Calculated properties

Within DFT (r2SCAN), a Mo substitutional in metallic rhodium (space group #225) is found to have a relaxation volume (216-site supercell) of 1.6 Å³, a distance from the defect atom to the nearest Rh atom of 2.67 Å and a Bader charge of the Mo defect atom of 1.08 e.
CF₂C(O)CC(CF₃)O(ads) → CF₃C(O)CCO(ads) + CF₂(ads) on Ir(211) was studied in harmonic transition-state theory on r2SCAN+rVV10//rev-vdW-DF2 (remark: the same calculation in rev-vdW-DF2 missed its lab check on barriers), where its log10 of the forward rate constant in s⁻¹ (200 °C) equals 6.7, its log10 of the forward rate constant in s⁻¹ (300 °C) equals 7.9, its log10 of the forward rate constant in s⁻¹ (400 °C) equals 8.8 and its log10 of the backward rate constant in s⁻¹ (300 °C, per site at unit coverages) equals -0.3.
the gas-phase dissociative electron attachment e⁻ + RhCp(C2Me2)(CO) → RhCp(C2Me2)⁻ + CO (C2Me2: 2-butyne) was studied in r2SCAN-D4//ωB97X-D3(BJ) (remark: not checked against measurements), where its thermochemical threshold energy at 0 K equals 0.90 eV.
Within DFT (PBEsol), anatase-type TiO₂ containing 1 oxygen vacancy and 2 Ti-site Al for every 24 formula units (space group P2/m, lowest-energy configuration sampled, fully relaxed at zero pressure, a ≤ b in the parent anatase frame, single domain, strain held fixed, 0 K) (remark: the same calculation in r2SCAN+rVV10 missed its lab check) is found to have a mean static permittivity of 43.0, a static permittivity along a of 45.3, a static permittivity along b of 58.2 and a static permittivity along c of 25.4.
Within ωB97M(2)//PBE0-D3(BJ), the gas-phase reaction P(OiPr)3 → PH(OiPr)2 + Me2CO (remark: not checked against measurements) is found to have an activation enthalpy at 298 K (one step) of 255.5 kJ/mol.
Within r2SCAN+rVV10, the reaction [C2H3O2]* + Mo(cht)(CO)3 → [C2H3O2]Mo(cht)(CO)2* + CO (Mo(cht)(CO)3 = tricarbonyl(cycloheptatriene)molybdenum) at a full inhibitor layer of acetic acid (bound by AcOH + OH* → C2H3O2* + H2O; 3.4 per nm²) on amorphous SiO2 with 4.1 OH per nm² (1.45 nm² cell) (remark: not checked against measurements; one patch of a glass that a learned potential made; the slab has a lower form) is found to have a reaction energy (from the separated reactants to the adsorbed products) of 0.50 eV and a reaction energy (from the separated reactants to the separated products) of 0.74 eV.
wurtzite GaN alloyed with Zn and Si at 12.5% and 12.5% of the cation sites, respectively (unstressed, disorder represented by a single Ga₃₆Zn₆Si₆N₄₈ quasirandom cell) was studied in hybrid DFT (HSE06) (remark: not checked against measurements), where its lattice constant a equals 3.164 Å and its lattice constant c equals 5.147 Å.
Within transition-state theory on rev-vdW-DF2//r2SCAN+rVV10 (no better than guessing on published processes), the initial uptake of bis(ethylcyclopentadienyl)ruthenium after the inhibitor benzotriazole (100 Pa; a full layer wherever it stays) on clean ruthenium (0001) versus OH-terminated amorphous SiO₂ (4.1 OH/nm²) (under 10 Pa of precursor) (remark: this method missed its lab check on sticking probabilities; first steps on ideal surfaces, not a film's selectivity; one patch of a glass that a learned potential made; the slab has a lower form; this approach missed its lab check on selectivity; uptake on Ru(0001) may be too high; uptake on SiO2 is rough) is found to have a log10 of the uptake rate on Ru(0001) over that on SiO2 (150 °C) of 26.2, a log10 of the uptake rate on Ru(0001) over that on SiO2 (250 °C) of 22.4 and a log10 of the uptake rate on Ru(0001) over that on SiO2 (350 °C) of 19.3.
the gas-phase ion-pair formation e⁻ + Ti(tBu)Cl3 → Ti(tBu)Cl2⁺ + Cl⁻ + e⁻ was studied in r2SCAN-D4//ωB97X-D3(BJ) (remark: not checked against measurements), where its thermochemical threshold energy at 0 K equals 7.82 eV.
An O atom (bonded to 4 In; to 3 In without the defect; 2.59 Å from the defect) at interstitial H (charge -1; as H on metal; nearest metals In at 1.8 Å, In at 2.0 Å, Ga at 2.8 Å, In at 3.1 Å and Zn at 3.2 Å) in amorphous mixed oxide of indium, gallium and zinc in the atomic proportions 2:2:1 was studied in DFT (r2SCAN) (remark: not checked against measurements; a learned potential made the glass; usually not the lowest form at this charge; without the cell's charged background, about 0.2 eV higher per unit of positive charge; with the core hole its sign may differ), where its initial-state O 1s binding-energy shift (relative to its element's mean in the defect-free film) equals -0.25 eV and its initial-state O 1s binding-energy shift (relative to the same atom without the defect) equals 0.04 eV.
Within optB88-vdW//r2SCAN+rVV10, MoO2Cl2 adsorbed on a full inhibitor layer of butylphosphonic acid (bound by BuPO3H2 → PC4H10O3* + ½ H2; 5.4 per nm²), less one molecule per cell, on bare W(110) (1.48 nm² cell) (remark: not checked against measurements; it binds more strongly between the inhibitors; the adsorbed precursor is ionized, so this holds only at about one per cell; the reference layer relaxed to a lower form) is found to have a molecular adsorption energy (negative if bound) of -1.45 eV.
interstitial O near the interface of amorphous HfO2 on amorphous InGaZnO4 (0.5 Å into the amorphous HfO2 from interface 1, bonded to 1 O + 1 Zn at charge +2, bonded to 1 Hf + 1 In + 1 Zn at charge -2) was studied in hybrid DFT (HSE06) (remark: one site in one model; its depth differs with its charge; this method missed its lab check), where its effective correlation energy U (charge 0) equals 1.63 eV.
Within rev-vdW-DF2, N(CH₃)₂ adsorbed on N/Ti-terminated TiN(100) (A = 1.07 nm²) is found to have a work function (3.7 per nm²) of 3.37 eV, a mean Bader charge per adsorbate (3.7 per nm²) of -0.48 e, a work function (4.7 per nm²) of 3.34 eV, a mean Bader charge per adsorbate (4.7 per nm²) of -0.47 e, a work function (5.6 per nm²) of 3.21 eV and a mean Bader charge per adsorbate (5.6 per nm²) of -0.47 e.
Within DFT (r2SCAN), an O atom (bonded to 2 In and 2 Zn; 3.16 Å from the defect) at an O vacancy (charge 0; the missing O was bonded to 3 In and 1 Zn; nearest metals In at 1.5 Å, Zn at 1.8 Å, In at 2.3 Å, In at 2.9 Å and Zn at 3.3 Å) in amorphous mixed oxide of indium, gallium and zinc in the atomic proportions 5:1:6 (remark: not checked against measurements; a learned potential made the glass; with the core hole its sign may differ) is found to have an initial-state O 1s binding-energy shift (relative to its element's mean in the defect-free film) of 0.12 eV and an initial-state O 1s binding-energy shift (relative to the same atom without the defect) of 0.06 eV.
The reaction Ru(EtCp)2 → C14H17Ru* + H* (by C-H scission; Ru(EtCp)2 = bis(ethylcyclopentadienyl)ruthenium) at a full inhibitor layer of ethanol (bound by EtOH → C2H5O* + ½ H2; 4.7 per nm²), less one molecule per cell, on pristine Cu(111) (supercell area of 1.48 nm²) was studied in optB88-vdW//r2SCAN+rVV10 (remark: not checked against measurements; an unconfirmed saddle; the inhibitors move aside, over an unknown barrier), where its transition-state energy (relative to the separated reactants) equals 0.72 eV, its activation barrier (from the adsorbed state) equals 1.65 eV and its shift of the transition-state energy by the inhibitor (inhibited less uninhibited surface, each at its best site) equals 0.54 eV.
NBN adsorbed on Mo(110) was studied in rev-vdW-DF2 (remark: this method missed its lab check), where its formation energy (against NH3(g), BH3(g) and H2(g)) equals -3.15 eV.
The reaction O-H* + Ru(chd)(CO)3 → O-Ru(CO)3(chd·H)* (Ru(chd)(CO)3 = tricarbonyl(1,3-cyclohexadiene)ruthenium) on amorphous Ta₂O₅ with 4.7 OH/nm² (1.27 nm² supercell, gas pressure 10 Pa) was studied in transition-state theory on rev-vdW-DF2//r2SCAN+rVV10 (remark: this method missed its lab check on sticking probabilities; one patch of a glass that a learned potential made; other bonds change too; the slab has a lower form; with estimated vibrations), where its log10 of the reverse rate constant in s⁻¹ (250 °C) equals 3.6.
An In atom (bonded to 6 O; 3.03 Å from the defect) at interstitial H (charge +1; as a hydroxyl; nearest metals Zn at 2.3 Å, Zn at 2.4 Å, Zn at 2.4 Å, In at 2.5 Å and Ga at 3.0 Å) in amorphous mixed oxide of indium, gallium and zinc in the atomic proportions 4:2:3 was studied in HSE06 on r2SCAN geometries (remark: such values missed their lab check, which had only other elements; a learned potential made the glass), where its quadrupole coupling C_Q of ¹¹⁵In equals 84 MHz.
Within hybrid DFT (HSE06), B on Si's site next to P on Si's site in beta-Si3N4 (space group P63/m) (in its lowest form at each charge) (remark: not checked against measurements) is found to have a relaxation volume (charge +1, Fermi level at the valence band top) of -9.8 Å³ and a relaxation volume (charge +1, Fermi level at the conduction band bottom) of -7.6 Å³.
the gas-phase reaction Hf(CH3O)3Cp + cyclo[OSiH2OSiH2OSiH2] → Hf(OSiH2OSiH2OSiH2OCH3)(CH3O)2Cp (second reactant: a molecular model of a siloxane ring of three Si; surface modeled: silica) was studied in ωB97M-V//ωB97X-D3(BJ) (remark: not checked against measurements; the new group bends back onto the metal, which a surface may not allow; a species has a lower, rearranged form; the bond is only partly broken in the product), where its reaction enthalpy at 298 K equals -63.4 kJ/mol, its Gibbs energy of reaction at 100 °C and 1 bar equals 11.0 kJ/mol, its Gibbs energy of reaction at 200 °C and 1 bar equals 30.6 kJ/mol, its Gibbs energy of reaction at 300 °C and 1 bar equals 49.9 kJ/mol and its Gibbs energy of reaction at 400 °C and 1 bar equals 68.9 kJ/mol.
Within r2SCAN+rVV10, SiCl4 adsorbed on chlorinated rutile TiO2(110), with 2.6 terminal Cl and 2.6 bridging Cl per nm² (coverage 0.87 per nm², intact) is found to have a net Bader charge on the adsorbate of 0.02 e and a vacuum level shift on adsorption of -0.27 eV.
tetragonal (P42/nmc) HfO₂:Y with Y at a cation-site fraction of 6.25% and compensating V_O at an O-site fraction of 1.56% (on a (001) polar-phase template at +1% epitaxial strain, in its own energetically favored orientation, one Hf₃₀Y₂O₆₃ quasirandom configuration) was studied in r2SCAN+rVV10 (remark: the tetragonal cell is distorted, and is tetragonal only on average), where its volume per cation site equals 34.21 Å³ and its mean in-plane stress (positive if tensile) equals 1.0 GPa.
An O atom (neighbours Ga at 1.88 Å (which has 4 O), Ga at 1.90 Å (4 O), Ga at 1.99 Å (5 O); 3.3 Å from the defect) at an O vacancy (charge +2; the missing O was bonded to 1 In, 1 Ga and 1 Zn; nearest metals Zn at 2.4 Å, In at 2.5 Å, Ga at 2.8 Å, Zn at 3.1 Å and Zn at 3.3 Å) in amorphous mixed oxide of indium, gallium and zinc in the atomic proportions 1:3:2 was studied in DFT (r2SCAN) (remark: not checked against measurements; a learned potential made the glass; without the cell's charged background, about 0.2 eV higher per unit of positive charge; with the core hole its sign may differ), where its initial-state O 1s binding-energy shift (relative to its element's mean in the defect-free film) equals 0.29 eV and its initial-state O 1s binding-energy shift (relative to the same atom without the defect) equals 0.72 eV.
Within r2SCAN on r2SCAN+rVV10 geometries, a Si atom (in ClH2Si; bonded to 2 H and Cl, and to Si of the surface) of the adsorbed product of the step Si-H* + SiH2Cl2 → Si-SiH2Cl* + HCl on Si0.5Ge0.5(100)-(2×1), with one H on each dimer atom (coverage 0.82 per nm²) (remark: one random arrangement of the alloy; the product may have lower forms) is found to have a Bader charge of Si (ground state) of 1.88 e, a Bader charge of Si (with the core hole, counting its charge) of 1.02 e and an adsorbate's gain of Bader electrons with the core hole (which overstates the charge transfer) of 0.74.